DFT results

According to r2SCAN, MgSn(BO3)2 [R-3] (at 300 K) has a lattice thermal conductivity (a) of 18 W/(m K), a lattice thermal conductivity (b) of 18 W/(m K) and a lattice thermal conductivity (c) of 12 W/(m K).